First-principles data

Calculations on wurtzite AlN doped with Si (6.25% of cation sites), charge-compensated by cation vacancies (2.08% of cation sites) ((0001) film, εxx = εyy = -2%, single SQS cell (Al44Si3N48)) with r²SCAN+rVV10 (remark: this method missed its lab check) yield an ε∞ perpendicular to c of 4.16 and an ε∞ parallel to c of 4.40.
Calculations on Sr and Zr co-doped wurtzite AlN (12.5% and 12.5% of cation sites, respectively) (stress-free, Al36Sr6Zr6N48 SQS supercell, one configuration) with DFT (PBEsol) (remark: the same calculation in r2SCAN+rVV10 missed its lab check) yield an ε∞ perpendicular to c of 5.57 and an ε∞ parallel to c of 5.76.
With DFT-LDA, we obtain for wurtzite Al0.75Sc0.25N with Zn on 2.08% of the cation sites and Hf on 2.08% of the cation sites (stress-free, one quasi-random Al34Sc12HfZnN48 cell) (remark: the same calculation in r2SCAN+rVV10 missed its lab check) an ε∞ perpendicular to c of 5.26 and an ε∞ parallel to c of 5.53.
With r²SCAN+rVV10, we obtain for Mg and Ta co-doped wurtzite GaN (33.3% and 16.7% of cation sites, respectively) (stress-free, Ga24Mg16Ta8N48 SQS supercell, one configuration) (remark: this method missed its lab check) an ε∞ perpendicular to c of 5.53 and an ε∞ parallel to c of 5.83.
Calculations on Mg and Nb co-doped wurtzite GaN (4.17% and 2.08% of cation sites, respectively) (stress-free, Ga45Mg2NbN48 SQS supercell, one configuration) with DFT (r2SCAN) (remark: the same calculation in r2SCAN+rVV10 missed its lab check) yield an ε∞ perpendicular to c of 5.46 and an ε∞ parallel to c of 5.64.
With r²SCAN+rVV10, we obtain for La-doped wurtzite AlN with La on 16.7% of cation sites, filling adjacent (0001) planes one after another (no external stress, supercell composition Al40La8N48) (remark: this method missed its lab check) an ε∞ perpendicular to c of 5.55 and an ε∞ parallel to c of 5.16.
Calculations on wurtzite Al0.67Sc0.33N with 2.08% La on the cation sublattice (stress-free, Al31Sc16LaN48 SQS supercell, one configuration) with DFT (r2SCAN) (remark: the same calculation in r2SCAN+rVV10 missed its lab check) yield an ε∞ perpendicular to c of 5.09 and an ε∞ parallel to c of 5.28.
Calculations on wurtzite AlN with 33.3% Gd on the cation sublattice ((0001) film, εxx = εyy = +2%, single SQS cell (Al32Gd16N48)) with r²SCAN+rVV10 (remark: this method missed its lab check) yield an ε∞ perpendicular to c of 5.44 and an ε∞ parallel to c of 5.49.
Calculations on wurtzite AlN with 4.17% of the anions replaced by As (no external stress, supercell composition Al48N46As2) with DFT (PBEsol) (remark: the same calculation in r2SCAN+rVV10 missed its lab check) yield an ε∞ perpendicular to c of 4.84 and an ε∞ parallel to c of 5.16.
With DFT (PBEsol), we obtain for wurtzite Al0.83Sc0.17N with 2.08% Gd on the cation sublattice (stress-free, Al39Sc8GdN48 SQS supercell, one configuration) (remark: the same calculation in r2SCAN+rVV10 missed its lab check) an ε∞ perpendicular to c of 5.09 and an ε∞ parallel to c of 5.32.
With DFT (r2SCAN), we obtain for Zn and Mo co-doped wurtzite AlN (6.25% and 2.08% of cation sites, respectively) (stress-free, Al44Zn3MoN48 SQS supercell, one configuration) (remark: the same calculation in r2SCAN+rVV10 missed its lab check) an ε∞ perpendicular to c of 4.50 and an ε∞ parallel to c of 4.82.
With DFT (r2SCAN), we obtain for wurtzite Al0.83Sc0.17N with La on 2.08% of the cation sites (stress-free, one quasi-random Al39Sc8LaN48 cell) (remark: the same calculation in r2SCAN+rVV10 missed its lab check) an ε∞ perpendicular to c of 4.72 and an ε∞ parallel to c of 4.88.
Calculations on wurtzite Zn0.67Mg0.33O doped with Sn (2.08% of cation sites), charge-compensated by cation vacancies (2.08% of cation sites) (stress-free, Zn30Mg16SnO48 SQS supercell, one configuration) with DFT-LDA (remark: the same calculation in r2SCAN+rVV10 missed its lab check) yield an ε∞ perpendicular to c of 4.05 and an ε∞ parallel to c of 4.16.
With DFT (PBEsol), we obtain for wurtzite Al0.75Sc0.25N with 12.5% B on the cation sublattice (stress-free, Al30Sc12B6N48 SQS supercell, one configuration) (remark: the same calculation in r2SCAN+rVV10 missed its lab check) an ε∞ perpendicular to c of 5.49 and an ε∞ parallel to c of 5.72.
Calculations on wurtzite GaN with 4.17% B on the cation sublattice ((0001) film, εxx = εyy = -1%, single SQS cell (Ga46B2N48)) with DFT (PBEsol) (remark: the same calculation in r2SCAN+rVV10 missed its lab check) yield an ε∞ perpendicular to c of 5.74 and an ε∞ parallel to c of 6.02.
Calculations on wurtzite GaN with 8.33% Sc on the cation sublattice ((0001) film, εxx = εyy = +1%, single SQS cell (Ga44Sc4N48)) with DFT-LDA (remark: the same calculation in r2SCAN+rVV10 missed its lab check) yield an ε∞ perpendicular to c of 5.86 and an ε∞ parallel to c of 5.98.
Calculations on wurtzite GaN with 16.7% Sc on the cation sublattice ((0001) film, εxx = εyy = 0%, single SQS cell (Ga40Sc8N48)) with DFT-LDA (remark: the same calculation in r2SCAN+rVV10 missed its lab check) yield an ε∞ perpendicular to c of 5.92 and an ε∞ parallel to c of 6.10.
With DFT-LDA, we obtain for wurtzite Al0.67Sc0.33N with Ca on 4.17% of the cation sites and O on 4.17% of the anion sites (stress-free, one quasi-random Al30Sc16Ca2N46O2 cell) (remark: the same calculation in r2SCAN+rVV10 missed its lab check) an ε∞ perpendicular to c of 5.38 and an ε∞ parallel to c of 5.66.
Calculations on wurtzite Al0.75Sc0.25N with Ga on 16.7% of the cation sites ((0001) film at +1% biaxial strain, one quasi-random Al28Sc12Ga8N48 cell) with DFT (PBEsol) (remark: the same calculation in r2SCAN+rVV10 missed its lab check) yield an ε∞ perpendicular to c of 5.42 and an ε∞ parallel to c of 5.69.
Calculations on wurtzite AlN with Be on 4.17% of the cation sites and Sn on 4.17% of the cation sites (stress-free, one quasi-random Al44Be2Sn2N48 cell) with r²SCAN+rVV10 (remark: this method missed its lab check) yield an ε∞ perpendicular to c of 4.32 and an ε∞ parallel to c of 4.52.
Calculations on wurtzite ZnO doped with In (12.5% of cation sites), charge-compensated by cation vacancies (6.25% of cation sites) (stress-free, Zn39In6O48 SQS supercell, one configuration) with hybrid DFT (HSE06) (remark: the same calculation in r2SCAN+rVV10 missed its lab check) yield an ε∞ perpendicular to c of 3.73 and an ε∞ parallel to c of 3.80.
Calculations on Li and Ti co-doped wurtzite GaN (4.17% and 8.33% of cation sites, respectively) (stress-free, Ga42Ti4Li2N48 SQS supercell, one configuration) with r²SCAN+rVV10 (remark: this method missed its lab check) yield an ε∞ perpendicular to c of 5.66 and an ε∞ parallel to c of 5.84.
Calculations on Li and In co-doped wurtzite ZnO (25% and 25% of cation sites, respectively) (stress-free, Zn24Li12In12O48 SQS supercell, one configuration) with r²SCAN+rVV10 (remark: this method missed its lab check) yield an ε∞ perpendicular to c of 4.28 and an ε∞ parallel to c of 4.39.
With DFT (PBEsol), we obtain for Y-doped wurtzite AlN with Y on 16.7% of cation sites, filling adjacent (0001) planes one after another (no external stress, supercell composition Al40Y8N48) (remark: the same calculation in r2SCAN+rVV10 missed its lab check) an ε∞ perpendicular to c of 5.39 and an ε∞ parallel to c of 5.24.